zinc-blende BeSe (space group F-43m); r²SCAN (remark: signs depend on the cell's orientation); r41 0.33 pm/V
tetragonal CuMg2AlSe4 (space group I-42m, no. 121); r²SCAN (remark: signs depend on the cell's orientation); r63 0.19 pm/V; r41 -0.10 pm/V
chalcopyrite BeSiN2; r²SCAN (remark: signs depend on the cell's orientation); r41 0.16 pm/V; r63 0.15 pm/V
monoclinic ordered Ga0.75Al0.25N (space group Cm, no. 8); r²SCAN (remark: signs depend on the cell's orientation); r33 -0.25 pm/V
GaAl3N4 (space group Cm); r²SCAN (remark: signs depend on the cell's orientation); r33 -0.40 pm/V; r62 -0.39 pm/V
B3 BeTe; r²SCAN (remark: signs depend on the cell's orientation); r41 0.08 pm/V
ZnGaAlF6 (space group P312); r²SCAN (remark: signs depend on the cell's orientation); r41 -0.89 pm/V; r22 -0.55 pm/V
tetragonal ordered AlAs0.5P0.5 (space group I-42d, no. 122); r²SCAN (remark: signs depend on the cell's orientation); r41 0.89 pm/V; r63 0.89 pm/V